Calculated properties

TlRbI6 (Pmn21) / r²SCAN+rVV10 / volume: 41 Å³ per atom